HISS run on near-interfacial germanium vacancy in a SiO2/Si0.5Ge0.5 heterostructure ((001) orientation, Si0.5Ge0.5 strained to match Si), 4.9 Å into the Si0.5Ge0.5 from interface 1, at a site bonded to 2 Ge + 2 Si (remark: one site in one model; one charge is only metastable; the same calculation in HSE06 missed its lab check) finished: thermodynamic charge-state transition energy (+1/0) from the valence band top of Si0.5Ge0.5 = -0.08 eV
TASK run on Ge vacancy near the pseudomorphic Si0.5Ge0.5/Si(001) interface, 7.7 Å into the Si0.5Ge0.5 from interface 1, at a site bonded to 3 Ge + 1 Si (remark: one site in one model; a nearby site is lower; a lower state of another sort isn't counted; the defect moves or rebonds away from this site; the same calculation in HSE06 missed its lab check) finished: thermodynamic charge-state transition energy (-1/-2) from the valence band top of Si0.5Ge0.5 = 0.30 eV